Calculations on a molecule of O<sub>2</sub> occupying an interstice of a low-density amorphous InGaZnO<sub>4</sub> network (mass density 5.24 g/cm³) with DD-PBE0 (remark: a learned potential made the glass; not checked against measurements; only 4 of 8 sites gave a value; it may sooner change its charge at most sites; a lower hop is often missed; one hop doesn't show how mobile it is; the sites that gave a value needn't be typical) yield a standard deviation over sites beside voids of the lowest single-hop barrier (charge 0, O2 moves to another place) of 0.70 eV.